Computed values

Task: estimate the DFT (LDA) result for orthorhombic HgZnSTe [I212121] (-0.75% uniaxial deformation along [001]).
Answer: theoretical bandgap energy 0.3 eV

Task: estimate the PBEsol+DMFT result for cubic TaTiFe4 [F-43m].
Answer: theoretical bandgap energy 0.0 eV

Task: estimate the N12 result for orthorhombic Hf2SSeTe2 [Imm2] (remark: doubtful: so small a gap may close between the k-points).
Answer: theoretical bandgap energy 0.0 eV

Task: estimate the EV93 result for orthorhombic Sr2ZnO3 [Immm] (with the lattice vectors of Ca2ZnO3).
Answer: theoretical bandgap energy 3.5 eV

Q: What does DFT (r2SCAN) give for B20 NiSi [P213] (+2.4% uniaxial strain along [111], other dimensions held)?
A: The theoretical bandgap energy is 0.0 eV.
In the lab, unstrained NiSi (Pnma) shows a band gap of 0 eV (metallic, no gap).

Task: estimate the GW (G0W0@PBE) result for rock-salt CsF [Fm-3m].
Answer: theoretical bandgap energy 8.1 eV
As measured, CsF (Fm-3m) has a band gap of 9.9 eV (rocksalt).

Task: estimate the hybrid DFT (HSE06) result for monoclinic RbAsCl2F2 [C2].
Answer: theoretical bandgap energy 5.4 eV

Q: What does MVS give for Lu2Se3 [R-3c]?
A: The theoretical bandgap energy is 2.8 eV.

Q: What does optB88-vdW give for tetragonal SrCuPtSn2 [I-4m2]?
A: The theoretical bandgap energy is 0.0 eV.

Task: estimate the hybrid DFT (HSE06) result for monoclinic Li2ZnSiS2Te2 [C2].
Answer: theoretical bandgap energy 2.7 eV

Q: What does hybrid DFT (HSE06) give for GaSc3InN5 [Imm2]?
A: The theoretical bandgap energy is 2.3 eV.

Q: What does GLLB-SC give for wurtzite ZnSe [P63mc]?
A: The theoretical bandgap energy is 2.3 eV.
As measured, it has a band gap of 2.8 eV (wurtzite, 300 K, direct).

Task: estimate the HISS result for Li4SnSiS6 [Cm].
Answer: theoretical bandgap energy 4.1 eV

Q: What does LDA (VWN) give for tetragonal Ti4As5 [I4/m]?
A: The theoretical bandgap energy is 0.0 eV.

Q: What does r2SCAN+D3(BJ) give for Hf2ZrTiS4Se4 [P1]?
A: The theoretical bandgap energy is 0.5 eV.

Task: estimate the HISS result for ZnScGaS3Te [P1].
Answer: theoretical bandgap energy 3.2 eV

Q: What does MN15 give for CdSO4 [Cmcm]?
A: The theoretical bandgap energy is 7.4 eV.

Q: What does DFT (LDA) give for tetragonal Hf3TiPd2 [P4mm] ((001) biaxial strain, ε = -2.4%)?
A: The theoretical bandgap energy is 0.0 eV.

Task: estimate the hybrid DFT (HSE06) result for orthorhombic RuAgCu2 [Pmm2].
Answer: theoretical bandgap energy 0.0 eV

Q: What does DFT (LDA) give for trigonal HfSnS2Se2 [P-3m1] ((0001) biaxial strain, ε = -1%)?
A: The theoretical bandgap energy is 0.0 eV.

Q: What does hybrid DFT (HSE06) give for marcasite iron disulphide [Pnnm] ((001) biaxial strain, ε = -0.75%)?
A: The theoretical bandgap energy is 2.4 eV.

Q: What does DFT-PBEsol give for orthorhombic GaAl2As3 [Imm2] (at 1 GPa)?
A: The theoretical bandgap energy is 1.3 eV.

Q: What does DFT (r2SCAN) give for MgSc2Sn [P4/mmm]?
A: The theoretical bandgap energy is 0.0 eV.

Q: What does DFT (LDA) give for hexagonal TiHfS4 [P-6m2]?
A: The theoretical bandgap energy is 0.0 eV.

Q: What does DD-RSH-CAM give for tetragonal Rb2NaLuF6 [I4/m]?
A: The theoretical bandgap energy is 13.3 eV.

Q: What does hybrid DFT (HSE06) give for trigonal germanium diselenide [P-3m1] (remark: doubtful: it relaxed to a cell whose proportions differ from the given one's by over 8%)?
A: The theoretical bandgap energy is 0.5 eV.
As measured, GeSe2 (amorphous) has an optical gap of 2.24 eV (298 K, approximate).

Task: estimate the hybrid DFT (HSE06) result for Na2Pt3Se4 [Fmmm].
Answer: theoretical bandgap energy 1.2 eV

Q: What does optB88-vdW give for trigonal HfNbSi2C4 [P3m1] ((0001) biaxial strain, ε = -1.5%)?
A: The theoretical bandgap energy is 0.0 eV.

Q: What does HISS give for TiCu2Al [Fm-3m] (+2% biaxial strain in the (110) plane)?
A: The theoretical bandgap energy is 0.0 eV.

Q: What does hybrid DFT (HSE06) give for tetragonal TiVAl2 [I4/mmm]?
A: The theoretical bandgap energy is 0.0 eV.

Task: estimate the HISS result for trigonal MoSi5Sn6 [P3m1].
Answer: theoretical bandgap energy 0.0 eV

Q: What does MGGAC give for Cd2InPN4 [Pmn21]?
A: The theoretical bandgap energy is 0.7 eV.